Computed values

RPBE//rev-vdW-DF2 predicts that a CH$_3$ adlayer on the Al/Cu-terminated (001) surface of η2-CuAl (axis setting b < c < a) (supercell area of 1.23 nm²) (remark: not checked against measurements; the surface itself rearranges) has an adsorption energy per adsorbate averaged over the adlayer, 9.7 per square nanometre, negative if bound of -1.28 eV.

r²SCAN+rVV10 predicts that the reaction Si-H* + Ge(NMe2)4 → Si-Ge(NMe2)3* + HNMe2 (ligand exchange on a hydrogen-ended surface) on H-terminated Si(100)-(2×1) with one H per dimer atom (cell area 1.18 nm²) has a change in zero-point energy from the adsorbed initial state to the transition state of 0.13 eV, a ZPE contribution to the barrier height measured from the separated reactants of 0.14 eV, a zero-point correction to the adsorption energy of the unreacted molecule of 0.01 eV and a ZPE correction to the reaction energy from separated reactants to separated products of 0.08 eV.

DD-PBE0 on HSE06 geometries gives Ta on Hf's site next to Y on Hf's site in monoclinic HfO2 (P21/c) (charge +1, spin 1/2, about C1 symmetry, nucleus: Ta with 7 O at 1.90 to 2.20 Å, part of the defect, 3.71 Å from the atom with the most spin) a net spin within the atom's Voronoi cell of -0.001 electrons.

HSE06 on r²SCAN geometries predicts that a Zn atom (bonded to 4 O at 1.94 to 2.06 Å) (the higher in coupling of 2 such) in amorphous gallium-zinc oxide (1:5 Ga:Zn) (pristine, quenched model 3) (remark: such values missed their lab check; a learned potential made the glass) has a C_Q(⁶⁷Zn) of 20.3 MHz.